DFT results

We ran HSE06 on r2SCAN geometries on substitutional C on the Ga site at the As-core undissociated 60° dislocation in GaAs (space group #216) (Burgers vector 1/2⟨110⟩, line along ⟨110⟩, glide plane (111), core structure: glide set, with a 5/7 ring and a single period, one defect per 16.0 Å of line) (remark: not checked against measurements) and found that its most stable charge state at the dislocation core with the Fermi level at mid-gap is 1 e, its ground-state charge of the defect in bulk material away from the dislocation, E_F at the middle of the band gap is 1 e, its (+1/0) transition level above the bulk valence band maximum for the defect in bulk material is 1.20 eV and its (0/-1) transition level above the bulk valence band maximum for the defect in bulk material is 1.21 eV.
When the reaction AlI3* → AlI2* + I* on Al-terminated γ-TiAl(110) precovered with 4.4 N(CH3)2 per nm² (cell cross-section 1.37 nm^2) is calculated with RPBE//rev-vdW-DF2 (remark: the saddle has no imaginary mode on a rigid slab; the layer rearranges into a higher form than its reference, and a lower one may exist; any barrier to entering the layer is left out), the transition-state energy referenced to the vapour-phase reactant is 2.43 eV.
We ran r2SCAN on r2SCAN+rVV10 geometries on an O atom (in O4Ru; bonded to Ru) of reacted RuO4 (split into O3Ru (on Ga and N) and O (on Ga)) on clean (10-10)-oriented GaN surface (adsorption density 1.01 nm⁻²) (remark: other products may be lower) and found that its ground-state QTAIM charge of O is -0.54 e.
When silicon on the yttrium site neighboring an yttrium monovacancy in cubic Y2O3 (charge -1, spin 1/2, on the Y site with 6 O at a mean 2.28 Å and the Y site with 6 O at a mean 2.28 Å, about C1 symmetry, nucleus: O with 1 Si at 1.68 Å and 3 Y at 2.53 to 2.87 Å, 2.72 Å from the atom with the most spin) is calculated with r2SCAN on HSE06 geometries (remark: this charge is never the stable one; in a test radical the isotropic part was over 25% off the all-electron value), the isotropic hyperfine interaction with the oxygen-17 nucleus is -15.1 MHz and the anisotropic ¹⁷O hyperfine coupling constant b (A∥ = a + 2b) is -12.2 MHz.